gaseous Ir(allyl), name: (allyl)iridium by ωB97M-V//ωB97X-D3(BJ) => Ir 6s share of the extra electron's orbital in the relaxed anion 52 %, Ir 5d share of the extra electron's orbital in the relaxed anion 10 %, C 2p share of the extra electron's orbital in the relaxed anion 8 %, share of the extra electron's orbital in the relaxed anion that lies outside the free atoms' occupied shells 28 %, root-mean-square radius of the extra electron's orbital in the relaxed anion 2.4 Å